Calculated properties

| Formula | Space group | Case | Theory | Remark | Result |
|---|---|---|---|---|---|
| Cu2Sc2STe3 | C2 | - | r²SCAN | - | ρ_calc 5.614 g cm⁻³; avg. NN distance rNN 2.463 Å; lattice constant a 13.77 Å; lattice constant b 4.421 Å; cell length c 6.436 Å; lattice parameter β (conventional cell) 107.5 degrees |
| Co2MgMn | P4/mmm, no. 123 | (001)-plane biaxial strain: -1.5% | HSE06 | doubtful: it relaxed to a cell whose proportions differ from the given one's by over 8% | atomic volume 15.1 Å³ per atom |
| Au4BiSbSn2 | I4/mmm, no. 139 | - | r²SCAN | doubtful: it includes the strain energy of another functional's geometry | E_form -0.04 eV atom⁻¹ |
| ClSeY | Pmmn, no. 59 | - | LDA | - | atomic volume 26.5 Å³ per atom |
| IrRhTi2 | Fm-3m, no. 225 | - | rMS-RPBEl | - | mean density of states in a window of roughly ±0.2 eV centred on EF 1.271 states/eV per atom; Fermi-surface average of vF 3.381 10⁵ m/s |
| Mg3Cd3Se2Te4 | P3m1 | +1% biaxial strain in the (0001) plane | MACE-MPA-0 (machine-learned potential) | - | atomic volume 33.6 Å³ per atom |
| RuMoSi4C6 | P3m1 | - | GGA-PBEsol | - | single-crystal elastic constant C33 445.7 GPa; single-crystal elastic constant C44 90.02 GPa; νH 0.290; speed of sound (longitudinal, polycrystalline) 8.703 km s⁻¹; transverse wave speed cT in a polycrystalline solid 4.732 km s⁻¹; θD from the mean sound velocity 707.7 K |
| K3ClBr2 | P-3m1 | - | r²SCAN | - | lattice constant a 4.597 Å; cell length c 11.27 Å; ρ_calc 2.516 g cm⁻³; avg. NN distance rNN 3.235 Å; shortest Cl–neighbor distance in the first coordination shell 3.183 Å; first-shell Cl bond distance (max.) 3.183 Å |
| CaCu2Ga2La | P-3m1, no. 164 | - | GGA-PBEsol | - | bulk modulus B 60 GPa |
| Cs4CuO2RbS | P4/mmm, no. 123 | - | GGA-PBEsol | - | single-crystal elastic constant C33 50.42 GPa; single-crystal elastic constant C44 4.95 GPa; νH 0.344; speed of sound (longitudinal, polycrystalline) 2.840 km s⁻¹; transverse wave speed cT in a polycrystalline solid 1.383 km s⁻¹; θD from the mean sound velocity 144.1 K |
| Hg5SSeTe3 | Cm, no. 8 | - | GGA-PBEsol | - | E_form -0.16 eV atom⁻¹ |
| As2BaMg2 | C2/m, no. 12 | - | PET-OMAD-S (machine-learned potential) | - | bulk modulus B 47 GPa |